Calculations on Fe6CoGe (R-3m) with DFT (r2SCAN) yield a density ρ of 8.21 g cm⁻³, an E_hull (compound itself excluded from the hull) of 20 meV atom⁻¹, a cohesive energy of 4.65 eV atom⁻¹ and a total DOS at the Fermi energy of 0.55 per eV per atom. With DFT (r2SCAN), we obtain for Hf4MoC4 (I4/m) a density ρ of 12.00 g cm⁻³, an E_hull (compound itself excluded from the hull) of 150 meV atom⁻¹, a cohesive energy of 7.65 eV atom⁻¹ and a total DOS at the Fermi energy of 0.37 per eV per atom. Calculations on Sr2FeAlO6 (P4/mmm) with r2SCANh yield a density ρ of 5.41 g cm⁻³ and an E_hull (compound itself excluded from the hull) of 53 meV atom⁻¹. Calculations on CsLiMgS2 (I-4m2) with DFT (r2SCAN) yield a density ρ of 3.04 g cm⁻³, an E_hull (compound itself excluded from the hull) of -37 meV atom⁻¹ and a cohesive energy of 3.58 eV atom⁻¹.